* ilmenite-type LiNbO<sub>3</sub> [R-3, #148], point defect Ga<sub>Li</sub>, 1/8 substitution: HSE06 hybrid DFT lattice constant a 5.246 Å, lattice constant c 14.66 Å, mean distance from the doped site to its 6 nearest neighbours 2.402 Å, change in volume per atom 4.520 %
* Sr<sub>4</sub>SbP<sub>2</sub> [I-42d, #122], point defect In<sub>Sb</sub>, 1/4 substitution: r2SCAN meta-GGA lattice constant a 9.608 Å, lattice constant c 9.443 Å, mean distance from the doped site to its 8 nearest neighbours 3.549 Å, change in volume per atom 0.800 %
* AlKFr2Cl6 [Fm-3m, no. 225]: r2SCAN meta-GGA lattice constant a 10.70 Å
* Ga3Al2P4Sb [Cm]: GGA-PBEsol (remark: doubtful: the cells may differ in a second way, such as a distortion that only some of them made, so their differences needn't come from the stated change) lattice constant a 6.812 Å, lattice constant b 3.972 Å
* PbZn<sub>3</sub>S<sub>4</sub> [P-43m, #215], point defect Al<sub>Zn</sub>, 1/12 substitution: r2SCAN meta-GGA lattice constant a 5.710 Å, mean distance from the doped site to its 4 nearest neighbours 2.291 Å, change in volume per atom 0.892 %
* HfZr2Ti2N5 [I4mm]: r2SCAN meta-GGA lattice constant a 3.153 Å, lattice constant c 22.29 Å
* Sc<sub>2</sub>TaNbO<sub>8</sub> [Immm, #71], point defect N<sub>O</sub> (next to 2 Sc and 1 Ta), 4.17% N-doped: r2SCAN meta-GGA lattice constant a 6.263 Å, lattice constant b 6.706 Å, lattice constant c 6.860 Å, change in volume per atom 0.589 %
* Na<sub>3</sub>InP<sub>2</sub> [P2<sub>1</sub>/c, #14], point defect Sn<sub>In</sub> (site 1 of 2), 1/8 substitution: r2SCAN meta-GGA lattice constant a 9.438 Å, lattice constant b 7.343 Å, lattice constant c 15.35 Å, mean distance from the doped site to its 4 nearest neighbours 2.652 Å, change in volume per atom 0.834 %
* HgC4N2H4Br2 [C2/m]: HSE06+D3 lattice constant a 12.50 Å, lattice constant b 8.006 Å, lattice constant c 3.984 Å
* Ba<sub>2</sub>HgSbBi [Cmc2<sub>1</sub>, #36], point defect S<sub>Sb</sub>, 1/6 substitution: r2SCAN meta-GGA lattice constant a 4.969 Å, lattice constant b 18.88 Å, lattice constant c 8.262 Å, mean distance from the doped site to its 2 nearest neighbours 3.280 Å, change in volume per atom -1.085 %
* ZrPdAg [P6<sub>3</sub>/mmc, #194]: r2SCAN meta-GGA lattice constant a 4.748 Å, lattice constant c 5.556 Å
* Cr<sub>2</sub>Rh<sub>3</sub>Pt<sub>4</sub> [C2/m, #12]: r2SCAN meta-GGA (remark: not the ground state; doubtful) lattice constant a 8.630 Å, lattice constant b 3.877 Å, lattice constant c 8.171 Å, density 15.27 g/cm³, mean distance to the nearest neighbour 2.690 Å, β of the conventional cell 108.4 °
* tetragonal AgGaS<sub>2</sub>, point defect W<sub>Ga</sub>, 1/10 substitution: HSE06 hybrid DFT lattice constant a 5.763 Å, lattice constant c 10.54 Å, mean distance from the doped site to its 4 nearest neighbours 2.307 Å, change in volume per atom 0.465 %
* chalcopyrite CuAlSe<sub>2</sub>, point defect As<sub>Cu</sub>, 12.5% As-doped: HSE06 hybrid DFT lattice constant a 5.662 Å, lattice constant c 11.16 Å, mean distance from the doped site to its 4 nearest neighbours 2.660 Å, change in volume per atom 1.937 %
* Y<sub>5</sub>Te [P4/mmm, #123], point defect Br<sub>Te</sub>, 1/4 substitution: r2SCAN meta-GGA lattice constant a 3.805 Å, lattice constant c 12.89 Å, mean distance from the doped site to its 8 nearest neighbours 3.261 Å, change in volume per atom 0.483 %
* MgZn3Si2O8 [C2]: r2SCAN meta-GGA lattice constant a 9.558 Å, lattice constant b 6.962 Å, lattice constant c 6.477 Å